Computed values

compound, case, method, remark, result
interstitial C atom close to the interface between Al2O3 and 4H-SiC(0001), "4.0 Å into the amorphous Al2O3 from interface 2, the C face, (000-1), of 4H-SiC against Al2O3, bonded to 1 Al + 2 O at charge +2, bonded to 5 Al at charge -4", DFT-r2SCAN, one site in one model; includes a wider rearrangement of the stack; not converged with the cell's size; its depth differs with its charge; the same calculation in HSE06 missed its lab check, effective correlation energy U (charge 0) 2.46 eV; effective correlation energy U (charge -1) -1.16 eV; effective correlation energy U (charge -2) 0.35 eV
N_O in amorphous Ga-Zn oxide (Ga:Zn = 1:1), O site originally coordinated by two Ga at 1.85 and 1.89 Å and one Zn at 1.97 Å, DFT-HSE06, "a learned potential made the glass; not checked against measurements, and a related check on crystals missed; a single hole may be bound too weakly; one site in one model; includes a lasting rearrangement of the glass", effective correlation energy U 0.08 eV
C vacancy (V_C) near the SiO2/4H-SiC(11-20) interface, "site coordinated to 4 Si in the 4H-SiC layer, at a distance of 5.3 Å from interface 1", HISS, one site in one model; the same calculation in HSE06 missed its lab check, effective correlation energy U (charge +1) 0.08 eV; effective correlation energy U (charge 0) 1.28 eV; effective correlation energy U (charge -1) -0.13 eV
interstitial C near the interface of SiO2 on Si3N4, "1.3 Å into the amorphous SiO2 from interface 2, bonded to 1 N + 1 O + 1 Si at charge +2, bonded to 1 O + 2 Si at charge -2", TASK, one site in one model; the defect moves or rebonds away from this site; the same calculation in HSE06 missed its lab check, effective correlation energy U (charge -1) 1.32 eV
interstitial O in amorphous In-Ga-Zn oxide (In:Ga:Zn = 2:1:1), "at a site where it rests at charge 0 as a peroxide ion, with O bonded to In at 2.12 Å, In at 2.22 Å, and O bonded to Zn at 2.01 Å, In at 2.16 Å", HSE06 (relaxed in HSE06), "a learned potential made the glass; not checked against measurements, and a related check on crystals missed; one site in one model", effective correlation energy U -0.83 eV
Ge on Si's site near the interface of HfO2/SiO2 on Si(001), "0.7 Å into the amorphous SiO2 from interface 2, the first interface of SiO2 with HfO2, at a site bonded to 4 O", DFT-HSE06, one site in one model; includes a wider rearrangement of the stack; not converged with the cell's size; this method missed its lab check, effective correlation energy U (charge -1) -1.08 eV
As vacancy near the interface of pseudomorphic In0.5Al0.5As on In0.5Ga0.5As(001), "distance into In0.5Ga0.5As from interface 1: 3.7 Å, first coordination shell of 2 Ga and 2 In", DFT-r2SCAN, one site in one model; the defect moves or rebonds away from this site; not converged with the cell's size; the same calculation in HSE06 missed its lab check, effective correlation energy U (charge -2) -0.11 eV
phosphorus on the indium site near the Al2O3/InP(001) interface (In-terminated InP), "InP side of interface 1 (upper cation-terminated (001) face, against Al2O3), 0.9 Å deep, coordinated by 2 O + 2 P", DFT-r2SCAN, one site in one model; includes a wider rearrangement of the stack; not converged with the cell's size; the same calculation in HSE06 missed its lab check, effective correlation energy U (charge -1) 0.19 eV
interstitial O near the a-SiO2/a-InGaZnO4 interface in structure model 2, "1.9 Å from interface 2 in a-SiO2, bonded to 1 O for q = +1 and to 1 In + 1 Si for q = -2", TASK, one site in one model; includes a wider rearrangement of the stack; the defect moves or rebonds away from this site; not converged with the cell's size; the same calculation in HSE06 missed its lab check, effective correlation energy U (charge 0) 0.45 eV; effective correlation energy U (charge -1) -1.26 eV
Mo replacing Al near the interface of amorphous Al2O3 on a single MoS2 layer, "layer: amorphous Al2O3, distance from interface 1: 2.3 Å, bonded atoms: 4 O", HISS, one site in one model; includes a wider rearrangement of the stack; not converged with the cell's size; the same calculation in HSE06 missed its lab check, effective correlation energy U (charge +2) 0.55 eV; effective correlation energy U (charge +1) 1.56 eV
interstitial O in amorphous In-Ga-Zn oxide (In:Ga:Zn = 10:1:1), "at a site where it rests at charge 0 as a peroxide ion, with O bonded to In at 2.12 Å, Ga at 2.15 Å, and O bonded to In at 2.17 Å, In at 2.18 Å", DFT-r2SCAN, "a learned potential made the glass; not checked against measurements, and a related check on crystals missed; a single hole may be bound too weakly; one site in one model; includes a lasting rearrangement of the glass; a lower form of another sort isn't counted", effective correlation energy U -0.49 eV
near-interfacial V_O center in the SiO2 (amorphous)/β-Ga2O3(-201) stack, "β-Ga2O3 side of interface 1, 3.7 Å deep, site bound to 3 Ga atoms", HISS, one site in one model; a nearby site is lower; a lower state of another sort isn't counted; not converged with the cell's size; the same calculation in HSE06 missed its lab check, effective correlation energy U (charge +1) -0.57 eV
W replacing Hf near the interface of amorphous HfO2 on a single WSe2 layer, "layer: amorphous HfO2, distance from interface 1: 1.8 Å, bonded atoms: 5 O", HISS, one site in one model; includes a wider rearrangement of the stack; not converged with the cell's size; the same calculation in HSE06 missed its lab check, effective correlation energy U (charge 0) 0.70 eV; effective correlation energy U (charge -1) -0.22 eV
interstitial H near the Ge(001)/Al2O3 interface, "0.3 Å into the Ge from interface 2, the lower (001) face of Ge against Al2O3, bonded to 1 O at charge +1, bonded to 1 O at charge -1", DFT-r2SCAN, "one site in one model; its rebonding leaves an atom further out short of a bond; the H stays a proton, with its electrons on the stack's own atoms; its depth differs with its charge; the same calculation in HSE06 missed its lab check", effective correlation energy U (charge 0) -3.45 eV
N on O's site near the interface of amorphous Al2O3 on amorphous InGaZnO4, "1.8 Å into the amorphous InGaZnO4 from interface 2, at a site bonded to 2 In + 2 Zn", TASK, one site in one model; includes a wider rearrangement of the stack; not converged with the cell's size; an unsure charge correction; the same calculation in HSE06 missed its lab check, effective correlation energy U (charge +4) 0.65 eV; effective correlation energy U (charge +3) -0.19 eV; effective correlation energy U (charge +2) -0.95 eV
V_O near the interfaces of SiO2 on polar-terminated Al0.25Ga0.75N, "SiO2/Al0.25Ga0.75N interface #2 (N-polar, (000-1)), 4.1 Å on the amorphous SiO2 side, bonded to 2 Si", DFT-r2SCAN, one site in one model; the same calculation in HSE06 missed its lab check, effective correlation energy U (charge +1) 0.02 eV